DFT results

formula  space group  case  method  remark  result
rhombohedral CsKH$_2$  R3m  -  DFT (r2SCAN)  -  electron effective mass 0.47 m_e
tetragonal La$_3$LuAg$_4$O$_4$  I4mm  -  DFT (r2SCAN)  -  density 7.405 g/cm³; mean distance to the nearest neighbour 2.475 Å; lattice constant a 5.621 Å; lattice constant c 15.44 Å; mean distance from La to its 4 nearest neighbours 2.365 Å; mean distance from Lu to its 4 nearest neighbours 2.180 Å
tetragonal In$_3$AlAs$_4$  P-4m2  -  PET-OMat-S (machine-learned potential)  -  formation energy -0.28 eV/atom
trigonal Sr$_2$CdP$_2$  P3m1  -  PET-OMat-S (machine-learned potential)  -  lowest optical phonon at the zone centre (negative if imaginary) 67.47 cm⁻¹
rhombohedral Mg$_3$ScGaO$_6$  R3m  -  MACE-MPA-0 (machine-learned potential)  -  formation energy -2.81 eV/atom
Cd2SnGeN4  I-4  -  AK13  doubtful  mean electronic relative permittivity 6.694; long-wavelength refractive index (mean over directions) 2.587
half-Heusler sodium zinc antimonide  -  -  DFT-PBEsol  -  bulk modulus 44 GPa
trigonal CsKLiInCl$_6$  P3m1  -  PBEsol+D3  doubtful: it includes the strain energy of another functional's geometry  energy of mixing from Cs2LiInCl6 and K2LiInCl6 in the P-3m1 structure 6.441 meV/atom
hexagonal Ti$_3$Co$_2$Cu$_3$  P-62m  -  hybrid DFT (HSE06)  -  bulk modulus 157 GPa
hexagonal TiPdAl  P6$_3$/mmc  -  PET-OMAD-S (machine-learned potential)  -  lowest optical phonon at the zone centre (negative if imaginary) 58.33 cm⁻¹
orthorhombic AlCu  Cmcm  -  mBEEF  -  density of states within about 0.2 eV of the Fermi level 0.272 states/eV per atom; mean Fermi velocity 10.04 10⁵ m/s
Mg4ZnS2SeTe2  Cm  -  DFT-PBEsol  -  mean electronic relative permittivity 5.503; long-wavelength refractive index (mean over directions) 2.346
La2Zn3NiAl2  P3m1  -  DFT (LDA)  -  theoretical band gap 0.00 eV
rhombohedral Al$_2$PAs  R3m  +2.25% biaxial strain in the (0001) plane  GFN1-xTB (tight binding)  -  energy relative to the unstrained cell 9.326 meV/atom; mean in-plane stress, positive in tension 2.984 GPa
rhombohedral AgB  R-3m  -  r2SCAN+rVV10  -  theoretical band gap 0.00 eV
ZrTa5Pt2  P-4m2  -  DFT-PBEsol  -  lowest optical phonon at the zone centre (negative if imaginary) 76.54 cm⁻¹; resistivity from phonons at 300 K (in the basal plane) 123.7 μΩ cm; resistivity from phonons at 300 K (along c) 83.70 μΩ cm; electron-phonon coupling constant λ 0.671; electrons' mean free path at 300 K 3.231 nm